Calculated properties

cubic MgCd3Te4 [P-43m] / r2SCAN / compression modulus 40 GPa
trigonal CaW5B18 [P3m1] / r2SCAN / E_f -0.15 eV/atom
tetragonal BaTiO3 [P4mm], Ni(Ti) / r2SCAN, against HSE06's band edges / acceptor ionisation energy (EA − EV) 0.97 eV / distance of the deepest charge transition level from the closer band edge 0.97 eV
InAsTe3 [P21/c] / HSE06 / calculated bandgap energy 1.24 eV
orthorhombic Ni2Ir [Immm] / r2SCAN / G-modulus 118 GPa / Young's modulus E 306 GPa
cubic Cd2V2O7 [Fd-3m] / r2SCAN / G-modulus 98 GPa / Young's modulus E 252 GPa
tetragonal Cu2GaBSe4 [I-4] / HSE06 / valence band complexity factor Nv*K* from HSE06 1.2 / smallest principal hole effective mass (HSE06) 0.55 m_e / largest eigenvalue of the HSE06 hole effective mass tensor 0.76 m_e / HSE06 minimum direct VB1–VB2 splitting near the VBM 0.05 eV / assured hole Fermi surface complexity factor (HSE06) 1.2 / assured hole density-of-states effective mass (HSE06) 0.75 m_e
hexagonal SrPd6Ga4 [P-6m2] / r2SCAN+rVV10 / ρ_calc 9.21 g/cm3 / formation energy ΔEcp relative to the most competing phases -4 meV atom⁻¹ / E_coh per atom 4.45 eV/atom / density of states at the Fermi level 0.37 per eV per atom